Q: What does PBEsol, harmonic give for SrMgBiH (R-3m) (element: Sr)?
A: The Sr RMS thermal displacement per Cartesian direction at 298 K from PBEsol is 0.134 Å.